Simulation summary

DFT-r2SCAN gives Sc2CdN [P63/mmc] a crystallographic density D_x of 5.28 g/cm3, an energy relative to competing phases of 95 meV per atom, a cohesive energy of 4.64 eV atom⁻¹ and a DOS at E_F of 0.86 per eV per atom. r2SCAN+U predicts that Ca2Ni3O8 [C2/m] has a formation enthalpy of -1.59 eV atom⁻¹.